DFT results

zinc-blende gallium phosphide (F$\bar{4}$3m, cubic), yttrium on the gallium site (YGa), charge 0, atom: P with 3 Ga at 2.34 Å and 1 Y at 2.63 Å, 2.6 Å from the defect by HSE06 ΔSCF on r2SCAN geometries (remark: such values missed their lab check, which had only other elements; one k-point can split like atoms by about 0.3 eV) → P 2p core-level shift relative to the perfect crystal -0.51 eV
zircon-type hafnium silicate, phosphorus–nitrogen defect pair (PSi–NO), charge -2, atom: P with 1 N at 1.56 Å, 2 O at 1.63 Å and 1 Si at 2.29 Å, part of the defect by HSE06 ΔSCF on r2SCAN geometries (remark: such values missed their lab check, which had only other elements) → P 2p BE shift referenced to the phosphorus-on-silicon defect with charge +1 -4.22 eV
zinc-blende InP (F-43m), P on In's site next to P on In's site, charge 0, atom: P with 3 In at 2.52 to 2.53 Å, 2.2 Å from the defect by HSE06 ΔSCF on r2SCAN geometries (remark: such values missed their lab check, which had only other elements; one k-point can split like atoms by about 0.3 eV) → P 2p core-level shift relative to the perfect crystal -0.60 eV
beta-Si3N4 (P63/m), Hf on Si's site next to P on Si's site, charge -3, atom: P with 2 N at 1.83 to 1.84 Å, part of the defect by PBEsol ΔSCF on r2SCAN geometries (remark: such values missed their lab check, which had only other elements) → P 2p BE shift referenced to the phosphorus-on-silicon defect with charge +1 -5.81 eV
zircon-type ZrSiO$_4$, vacancy–phosphorus defect pair (VZr–PSi), charge -1, atom: P with 4 O at 1.50 to 1.57 Å, part of the defect by PBEsol ΔSCF on r2SCAN geometries (remark: such values missed their lab check, which had only other elements) → P 2p BE shift referenced to the phosphorus-on-silicon defect with charge +1 -1.06 eV
zinc-blende cadmium telluride (F$\bar{4}$3m, cubic), phosphorus–indium defect pair (PTe–InCd), charge 0, atom: P with 1 In at 2.51 Å and 3 Cd at 2.55 Å, part of the defect by PBEsol ΔSCF on r2SCAN geometries (remark: such values missed their lab check, which had only other elements) → P 2p BE shift referenced to the phosphorus-on-tellurium defect with charge -1 0.58 eV